L12 Fe$_{3}$Ni was studied in optB86b-vdW, where its net spin moment equals 1.6 μ_B/atom.